Computed values

DFT-PBEsol gives GdRhSi3 (I4mm, No. 107) a ρ(300 K) of 34.0 μΩ·cm.